{"formula": "1T-HfS₂", "case": "Mn-for-Hf substitution (MnHf)", "xc": "r2SCAN+rVV10 with HSE06 band edges", "remark": "such peaks were too low in GaN; this method missed its lab check on levels", "luminescence band maximum for radiative capture of a hole by the defect with charge -1 [eV]": 0.55}
{"formula": "GaAs", "case": "Si-for-As substitution paired with a vacancy on the Ga sublattice (SiAs–VGa), charge -1, spin 1/2, about Cs symmetry, nucleus: As with 3 Ga at 2.42 to 2.46 Å, 3.74 Å from the atom with the most spin, mean of 2 alike", "xc": "HSE06", "remark": "this charge is never the stable one", "quadrupole coupling constant e²qQ/h of ⁷⁵As [MHz]": -44.9, "electric field gradient asymmetry parameter": 0.20, "net unpaired spin inside the atomic Voronoi polyhedron [electrons]": 0.034, "s-orbital spin population in the atom's PAW sphere [electrons]": 0.005, "net p-electron spin within the atom's projector augmented-wave sphere [electrons]": 0.015, "d-projected spin magnetization within the atom's PAW sphere [electrons]": 0.001}
{"formula": "h-BN", "case": "Mg-for-B substitution paired with H at an interstitial site (Mg(B)–Hᵢ), at the measured lattice, charge 0", "xc": "r²SCAN", "remark": "such values missed their lab check, which had only other elements", "initial-state E_B(defective) − E_B(pristine) for B 1s, averaged over 2 atoms 2.4 Å from the defect center [eV]": 0.13, "initial-state E_B(defective) − E_B(pristine) for B 1s, averaged over 2 atoms 2.6 Å from the defect center [eV]": -0.80, "initial-state E_B(defective) − E_B(pristine) for B 1s, averaged over 2 atoms 2.7 Å from the defect center [eV]": -0.85, "B 1s E_B(defective) − E_B(pristine) in the initial-state picture for an atom 3.5 Å from the defect centre [eV]": 0.73, "initial-state E_B(defective) − E_B(pristine) for B 1s, averaged over 2 atoms 3.7 Å from the defect center [eV]": 0.67}
{"formula": "amorphous oxide of In and Ga in the atomic ratio 1:2", "case": "O atom (bonded to 1 In and 2 Ga at 1.85 to 2.22 Å), defect-free, quenched sample 3", "xc": "r2SCAN with semicore states", "remark": "such values missed their lab check; a learned potential made the glass", "NQCC C_Q for ¹⁷O [MHz]": 4.48}
{"formula": "diamond-cubic Ge", "sg": "Fd-3m", "case": "B on Ge's site next to Bi on Ge's site, at the measured lattice, charge 0, C3v symmetry", "xc": "RPBE", "average distance between the defect B and its 3 neighbouring Ge atoms in a supercell of 64 lattice sites sampled at a single k-point [Å]": 2.121}
{"formula": "one He atom on free-standing graphene with a 16-atom hole (four rings, fused as in pyrene) whose 10 rim atoms each carry one F", "case": "in its physisorption well", "xc": "HSE06-D3(BJ) on r2SCAN+rVV10 geometries", "remark": "the spin state depends on the k-mesh", "net magnetic moment [μ_B]": 0.94}
{"formula": "HfO2", "sg": "Pca21", "case": "W on Hf's site, net spin 1 μB at charge -3 and 0 μB at charge -4", "xc": "HSE06", "remark": "such values missed their lab check", "0 K emission peak width (FWHM) for capture of a VBM hole by the -4 charge state [eV]": 0.41}
{"formula": "quartz (SiO₂)", "sg": "P3₂21, no. 154", "case": "B-for-Si substitution paired with a Mg-for-Si substitution (BSi–MgSi), charge -1", "xc": "r²SCAN", "O Bader charge (one atom, 4.0 Å from the defect center) [e]": -1.61, "Si Bader charge (one atom, 4.1 Å from the defect center) [e]": 3.21, "Si Bader charge (one atom, 4.3 Å from the defect center) [e]": 3.23, "Si Bader charge (one atom, 4.4 Å from the defect center) [e]": 3.21, "O Bader charge (one atom, 4.5 Å from the defect center) [e]": -1.62, "O Bader charge (one atom, 5.0 Å from the defect center) [e]": -1.62}
{"formula": "rhombohedral LaAlO₃", "sg": "R3̄c, no. 167", "case": "N-for-O substitution paired with a N-for-O substitution (NO–NO), in its lowest form at each charge", "xc": "r²SCAN", "remark": "rough, as the host's stress is far from linear; not checked against measurements", "rate of change with pressure of E_T − E_V for the (+3/+2) level [meV/GPa]": -29, "shift per unit pressure of the (+3/+2) trap depth measured from the conduction band edge, E_C − E_T [meV/GPa]": 23}
{"formula": "one V adatom on defective free-standing monolayer 1T-PtSe₂ (one Pt vacancy)", "xc": "r2SCAN+rVV10", "remark": "this method missed its lab check; the top is a crossing of two electronic states", "E_TS (through-sheet penetration, free atom = 0) [eV]": -2.99, "E_f of the penetration transition state (μ_V = bulk V) [eV]": 1.92, "energy at the top of the pass-through path measured from the adatom state on the pristine monolayer [eV]": -0.05}
{"formula": "amorphous In-Zn oxide (In:Zn = 5:1)", "case": "In atom (bonded to 5 O; 3.90 Å from the defect) at an O vacancy (charge +2; the missing O was bonded to 3 In; nearest metals In at 2.2 Å, In at 2.4 Å, In at 2.7 Å, Zn at 2.9 Å and In at 3.4 Å)", "xc": "LAK on r2SCAN geometries", "remark": "such values missed their lab check, which had only other elements; a learned potential made the glass", "¹¹⁵In nuclear quadrupole coupling constant (C_Q) [MHz]": 206}
{"formula": "amorphous oxide with a metal composition of In:Ga:Zn = 2:3:1", "case": "O atom (bonded to 3 Ga; 3.13 Å from the defect) at an O vacancy (charge 0; the missing O was bonded to 1 In, 2 Ga and 1 Zn; nearest metals In at 1.6 Å, Ga at 1.7 Å, Ga at 2.3 Å, Zn at 2.8 Å and Ga at 3.4 Å)", "xc": "LAK on r2SCAN geometries", "remark": "such values missed their lab check; a learned potential made the glass", "NQCC C_Q for ¹⁷O [MHz]": 5.85}
{"formula": "Mo", "sg": "Im3̄m, no. 229", "case": "cleavage through a sheet of W on Mo sites in the (100) plane, 2.52 W per nm² or 1 per 4 primitive cells of the plane, neutral cell, cut between atomic planes 1.58 Å apart", "xc": "RPBE on rescaled r2SCAN geometries", "remark": "not checked against measurements; may be of another magnetic state", "ideal work of separation to form two relaxed surfaces [J/m²]": 6.12}
{"formula": "gaseous ReH2", "case": "name: rhenium dihydride", "xc": "G0W0@ωB97X-D3(BJ)//ωB97X-D3(BJ)", "remark": "not checked against measurements; a ground state's spin is unsure", "E_B of occupied level 7 (numbered from the HOMO, degenerate levels grouped) [eV]": 12.2, "E_B of occupied level 8 (numbered from the HOMO, degenerate levels grouped) [eV]": 13.4}
{"formula": "Si(111), with one OH on each top Si atom", "case": "etch step (*Si)3Si(OH) + HF(g) → (*Si)2SiF(OH) + *SiH (HF breaking the Si-Si back bond), 1.15 nm² cell", "xc": "r2SCAN+rVV10", "new Si-F bond length in the product [Å]": 1.63, "new Si-H bond length in the product [Å]": 1.49}
{"formula": "clean Al(111) surface", "case": "N atom (in NH; bonded to H, and to 3 Al of the surface) of the adsorbed product of the step NH2* → NH* + H* (earlier: NH2 is adsorbed alone), coverage 0.91 per nm²", "xc": "r2SCAN ΔSCF on r2SCAN+rVV10 geometries", "remark": "its lab check passed, but had no case like this; the product may have lower forms", "N 1s binding energy (referenced to the Fermi level, calibrated to one measured line) [eV]": 397.48}